rhombohedral AsSbSeTe2 in R3m, #160; rVV10; E_f: -0.08 eV atom⁻¹
tetragonal Zn4CoHf5 in P4/mmm, #123; DFT-r2SCAN; E_f: -0.22 eV atom⁻¹
cubic Ag3Zr in Pm-3m, #221; TM; E_f: 0.22 eV atom⁻¹
triclinic Sn4SeS3 in P-1, #2; r2SCAN+rVV10; E_f: -0.52 eV atom⁻¹
tetragonal Si5C3 in P-4m2, #115; DFT-r2SCAN; E_f: 0.86 eV atom⁻¹
Na5InF8 in R-3m, started as C2/m; PBEsol+D3(BJ); E_f: -2.77 eV atom⁻¹
orthorhombic Ti7HfN8O4 in Imm2, #44; DFT-PBEsol; E_f: -2.05 eV atom⁻¹
triclinic CuNaI6 in P-1, #2; r2SCAN+SOC; E_f: -0.56 eV atom⁻¹